First-principles data

a-SiC:H with 42 at.% H (modeled as Si₄₀C₄₄H₆₀), one CO molecule, most favorable site in one cell, center to nearest glass atom 2.43 Å before insertion, shortest contact after insertion 2.40 Å for C–H, no thermal motion; r²SCAN+rVV10 (remark: the glass is a bond-switching model; for the intact gas, which may also react with the glass); harmonic wavenumber of the guest with the glass held still (highest mode): 2160 cm-1; harmonic wavenumber of the guest with the glass held still (2nd highest mode): 150 cm-1; harmonic wavenumber of the guest with the glass held still (3rd highest mode): 140 cm-1; harmonic wavenumber of the guest with the glass held still (4th highest mode): 130 cm-1; harmonic wavenumber of the guest with the glass held still (5th highest mode): 70 cm-1; harmonic wavenumber of the guest with the glass held still (6th highest mode): 50 cm-1